Computed values

Formula, Symmetry, Theory, Heat of formation [eV per atom]
BaTiSe3, #99, DFT-r2SCAN, -1.7